First-principles data

With HSE06+D3(BJ), we obtain for In3GaSe3S (R3m) (at 3 GPa) (remark: without LO-TO splitting) a highest zone-center phonon of 302 cm⁻¹.